Task: estimate the r²SCAN+rVV10 result for GeSi2As3 (C2/m).
Answer: theoretical Eg (monolayer) 1.93 eV and theoretical Eg,dir (monolayer) 2.17 eV

Q: What does hybrid DFT (HSE06) give for NaBNH5 (Pbca)?
A: The theoretical Eg (monolayer) is 5.07 eV.

Task: estimate the hybrid DFT (HSE06) result for PbAc2Br8 (C2/m).
Answer: theoretical Eg (monolayer) 4.18 eV

Task: estimate the hybrid DFT (HSE06) result for Sr(OH)Cl·4H2O (P-1).
Answer: theoretical Eg (monolayer) 6.25 eV